Compound & Case & Method & Remark & Result \\
\hline
TaC(001)/m-HfO2(001)/TaC(001) stack & O atom (bonded to 2 Hf at 1.92 to 1.96 Å with an angle of 110°; 2.4 Å into the monoclinic HfO2(001) from the electrode's outer plane) in a stack & LAK ΔSCF on r²SCAN geometries & atoms' shifts narrowly missed their lab check; one small model of the interface; the shift's zero is unsure by a few tenths of an eV & O 1s binding energy shift relative to the average in monoclinic HfO2(001) at 3 to 5.5 Å from the metal -0.92 eV \\
amorphous In-Zn-O with In:Zn = 1:1 & O atom (neighbours Zn at 1.94 Å (which has 4 O), In at 2.09 Å (5 O), In at 2.24 Å (6 O), Zn at 2.27 Å (4 O); 1.68 Å from the defect) at an O vacancy (charge +2; the missing O was bonded to 1 In and 3 Zn; nearest metals Zn at 1.9 Å, In at 2.1 Å, Zn at 2.2 Å, Zn at 3.1 Å and Zn at 3.2 Å) & r²SCAN ΔSCF & not checked against measurements; a learned potential made the glass; without the cell's charged background, about 0.2 eV higher per unit of positive charge & ΔBE(O 1s) relative to the O mean in the defect-free film 0.68 eV \\
zircon-type HfSiO4 & silicon on the hafnium site, charge 0, atom: O with 2 Si at 1.65 to 1.77 Å and 1 Hf at 2.16 Å, 1.8 Å from the defect & r²SCAN ΔSCF & such values missed their lab check & O 1s binding energy shift with respect to the pristine bulk 1.24 eV; initial-state contribution to the O 1s core-level shift relative to the perfect crystal 0.95 eV; final-state term of the O 1s CLS (referenced to the defect-free bulk) 0.29 eV \\
fluorinated m-HfO2(-111) at a coverage of 18.3 F atoms nm⁻² & O atom (bonded to C; one of 5 alike) of intact adsorbed Mo(CO)6, coverage 0.76 per nm² & HSE06 ΔSCF on r²SCAN+rVV10 geometries & not checked against measurements; the surface is metastable, as it has a lower form; a bond of the surface opens & core-level O 1s binding-energy shift (relative to O bonded to C in gaseous hexacarbonylmolybdenum) -0.10 eV \\
InGaZnO4 (amorphous, low density, 5.53 g/cm³) & O atom (of a hydroxyl; neighbours Ga at 1.84 Å (which has 5 O), Zn at 1.95 Å (4 O); H at 0.962 Å; 0.96 Å from the defect) at interstitial H (charge -1; as a hydroxyl; nearest metals Ga at 2.4 Å, Zn at 2.5 Å, Ga at 2.7 Å, In at 2.9 Å and Zn at 3.0 Å) & HSE06 ΔSCF on r²SCAN geometries & a learned potential made the glass; metals trap two of the electrons, and in HSE06 such forms are almost never as stable as charge +1; includes a lasting rearrangement of the glass; without the cell's charged background, about 0.2 eV higher per unit of positive charge & ΔBE(O 1s) relative to the O mean in the defect-free film 1.47 eV \\
amorphous InGaZnO_x (In/Ga/Zn molar ratio 4/1/1) & O atom (of a hydroxyl; neighbours Ga at 1.99 Å (which has 5 O), In at 2.23 Å (6 O); H at 0.992 Å; 0.99 Å from the defect) at interstitial H (charge -1; as a hydroxyl; nearest metals Ga at 2.5 Å, In at 2.6 Å, In at 2.7 Å, Ga at 2.8 Å and In at 3.1 Å) & r²SCAN ΔSCF & a learned potential made the glass; metals trap two of the electrons, and in HSE06 such forms are almost never as stable as charge +1; includes a lasting rearrangement of the glass; without the cell's charged background, about 0.2 eV higher per unit of positive charge & ΔBE(O 1s) relative to the O mean in the defect-free film 0.71 eV \\
amorphous InGaZnO_x (In/Ga/Zn molar ratio 3/2/1) & O atom (of a hydroxyl; neighbours Zn at 2.05 Å (which has 5 O), In at 2.16 Å (6 O), In at 2.63 Å (6 O); H at 0.975 Å; 0.97 Å from the defect) at interstitial H (charge +1; as a hydroxyl; nearest metals Zn at 2.4 Å, Ga at 2.5 Å, In at 2.6 Å, In at 2.9 Å and Ga at 3.0 Å) & LAK ΔSCF on r²SCAN geometries & a learned potential made the glass; without the cell's charged background, about 0.2 eV higher per unit of positive charge & ΔBE(O 1s) relative to the O mean in the defect-free film 1.35 eV \\
SiO2/Si(111) & O atom (bonded to 1 H at 0.97 Å and 2 Si at 1.75 to 1.86 Å; bonded to the added H; 1.0 Å into the amorphous SiO2 from the interface) at interstitial H (charge +1; 1.2 Å into the amorphous SiO2 from the interface) in a stack & HSE06 ΔSCF & atoms' shifts narrowly missed their lab check; one small model of the interface; a lower structure may be missing & oxygen 1s binding energy minus its average over the interior of the amorphous SiO2 lacking the defect 2.52 eV \\